DFT results

We ran DFT-r2SCAN on the 119Sn Mössbauer spectrum of ordered Y$_4$Sn$_{0.5}$Ge$_{2.5}$ [I$\bar{4}$] and found that its Sn Mössbauer shift δ (w.r.t. CaSnO$_3$ or SnO$_2$) is 1.85 mm/s, its quadrupole splitting (QS) at the Sn site is -0.63 mm/s, its V$_{zz}$(Sn) is 7.57 ×10²¹ V/m² and its asymmetry parameter of the electric field gradient at Sn is 0.00.
When the 119Sn Mössbauer spectrum of CH$_3$NH$_3$SnI$_3$ [Pm] is calculated with r2SCAN+rVV10, the Sn Mössbauer shift δ (w.r.t. CaSnO$_3$ or SnO$_2$) is 3.77 mm/s, the quadrupole splitting (QS) at the Sn site is 0.27 mm/s, the V$_{zz}$(Sn) is -3.09 ×10²¹ V/m² and the asymmetry parameter of the electric field gradient at Sn is 0.54.
We ran DFT-r2SCAN on the 119Sn Mössbauer spectrum of ScAu$_2$Sn [Cmcm] and found that its Sn Mössbauer shift δ (w.r.t. CaSnO$_3$ or SnO$_2$) is 2.02 mm/s, its quadrupole splitting (QS) at the Sn site is 1.00 mm/s, its V$_{zz}$(Sn) is -11.2 ×10²¹ V/m² and its asymmetry parameter of the electric field gradient at Sn is 0.68.
When the 119Sn Mössbauer spectrum of CaIn$_2$SnCl$_6$ [R3] is calculated with r2SCAN+rVV10, the Sn Mössbauer shift δ (w.r.t. CaSnO$_3$ or SnO$_2$) is 4.28 mm/s, the quadrupole splitting (QS) at the Sn site is -0.06 mm/s, the V$_{zz}$(Sn) is 0.70 ×10²¹ V/m² and the asymmetry parameter of the electric field gradient at Sn is 0.00.
We ran DFT-r2SCAN on the 119Sn Mössbauer spectrum of MnNi$_4$Sn [C2/m] and found that its Sn Mössbauer shift δ (w.r.t. CaSnO$_3$ or SnO$_2$) is 1.37 mm/s, its quadrupole splitting (QS) at the Sn site is 0.48 mm/s, its V$_{zz}$(Sn) is 4.98 ×10²¹ V/m² and its asymmetry parameter of the electric field gradient at Sn is 0.98.
We ran DFT-r2SCAN on the 119Sn Mössbauer spectrum of FeAl$_2$SnO$_6$ [P1] and found that its Sn Mössbauer shift δ (w.r.t. CaSnO$_3$ or SnO$_2$) is 0.28 mm/s, its quadrupole splitting (QS) at the Sn site is -0.51 mm/s, its V$_{zz}$(Sn) is 6.17 ×10²¹ V/m² and its asymmetry parameter of the electric field gradient at Sn is 0.19.
We ran r2SCAN+rVV10 on the 119Sn Mössbauer spectrum of KGaSnTe$_3$ [Cmcm] and found that its Sn Mössbauer shift δ (w.r.t. CaSnO$_3$ or SnO$_2$) is 3.56 mm/s, its quadrupole splitting (QS) at the Sn site is -0.07 mm/s, its V$_{zz}$(Sn) is 0.79 ×10²¹ V/m² and its asymmetry parameter of the electric field gradient at Sn is 0.06.
We ran DFT-r2SCAN on the 119Sn Mössbauer spectrum of ordered Ba$_{0.5}$Sr$_{0.5}$Sn$_{0.5}$Ge$_{0.5}$ [Amm2] and found that its Sn Mössbauer shift δ (w.r.t. CaSnO$_3$ or SnO$_2$) is 1.97 mm/s, its quadrupole splitting (QS) at the Sn site is 1.68 mm/s, its V$_{zz}$(Sn) is -18.6 ×10²¹ V/m² and its asymmetry parameter of the electric field gradient at Sn is 0.76.
When the 119Sn Mössbauer spectrum of CaPdAuSn [F-43m] is calculated with DFT-r2SCAN, the Sn Mössbauer shift δ (w.r.t. CaSnO$_3$ or SnO$_2$) is 1.90 mm/s and the quadrupole splitting (QS) at the Sn site is 0.00 mm/s.
When the 119Sn Mössbauer spectrum of ZrFe$_4$Sn [F$\bar{4}$3m] is calculated with DFT-r2SCAN, the Sn Mössbauer shift δ (w.r.t. CaSnO$_3$ or SnO$_2$) is 1.35 mm/s and the quadrupole splitting (QS) at the Sn site is 0.00 mm/s.
We ran DFT-r2SCAN on the 119Sn Mössbauer spectrum of Mn$_2$FeSnN [P4/mmm] and found that its Sn Mössbauer shift δ (w.r.t. CaSnO$_3$ or SnO$_2$) is 1.76 mm/s, its quadrupole splitting (QS) at the Sn site is -0.48 mm/s, its V$_{zz}$(Sn) is 5.60 ×10²¹ V/m² and its asymmetry parameter of the electric field gradient at Sn is 0.45.
We ran r2SCAN+rVV10 on the 119Sn Mössbauer spectrum of Cs$_3$U$_3$SnS$_8$ [R$\bar{3}$m] and found that its Sn Mössbauer shift δ (w.r.t. CaSnO$_3$ or SnO$_2$) is 3.97 mm/s, its quadrupole splitting (QS) at the Sn site is 0.08 mm/s, its V$_{zz}$(Sn) is -1.00 ×10²¹ V/m² and its asymmetry parameter of the electric field gradient at Sn is 0.00.
When the 119Sn Mössbauer spectrum of Li$_4$TiSnO$_6$ [C2] is calculated with DFT-r2SCAN, the Sn Mössbauer shift δ (w.r.t. CaSnO$_3$ or SnO$_2$) is 0.15 mm/s, the quadrupole splitting (QS) at the Sn site is -0.19 mm/s, the V$_{zz}$(Sn) is 2.30 ×10²¹ V/m² and the asymmetry parameter of the electric field gradient at Sn is 0.30.
We ran r2SCAN+rVV10 on the 119Sn Mössbauer spectrum of SnSbTeSe$_2$ [P2$_1$/m] and found that its Sn Mössbauer shift δ (w.r.t. CaSnO$_3$ or SnO$_2$) is 2.69 mm/s, its quadrupole splitting (QS) at the Sn site is 0.42 mm/s, its V$_{zz}$(Sn) is -4.40 ×10²¹ V/m² and its asymmetry parameter of the electric field gradient at Sn is 0.95.
We ran DFT-r2SCAN on the 119Sn Mössbauer spectrum of PdAu6Sn [Amm2] and found that its Sn Mössbauer shift δ (w.r.t. CaSnO$_3$ or SnO$_2$) is 2.00 mm/s, its quadrupole splitting (QS) at the Sn site is 0.70 mm/s, its V$_{zz}$(Sn) is -8.16 ×10²¹ V/m² and its asymmetry parameter of the electric field gradient at Sn is 0.45.
When the 119Sn Mössbauer spectrum of Sc$_4$Ga$_3$Sn [Imm2] is calculated with DFT-r2SCAN, the Sn Mössbauer shift δ (w.r.t. CaSnO$_3$ or SnO$_2$) is 1.79 mm/s, the quadrupole splitting (QS) at the Sn site is 0.71 mm/s, the V$_{zz}$(Sn) is -8.54 ×10²¹ V/m² and the asymmetry parameter of the electric field gradient at Sn is 0.04.